{"formula": "Ta(HCl)(NH)Cl4* → Ta(NH)Cl4* + HCl* on the N-terminated ε-TaN(10-11) surface", "xc": "rev-vdW-DF2", "remark": "a lower path, on which other bonds change too, may exist; a reactant or product has no intact minimum; further bonds break past the saddle", "Ta-Cl bond length in the transition state (breaking bond) [Å]": 3.95, "ν‡ (magnitude of the imaginary frequency, fixed slab) [cm^-1]": 32, "Bader charge on the adsorbate in the transition state (net) [e]": -1.47, "ΔE_ZPE‡ for the forward reaction [eV]": 0.01}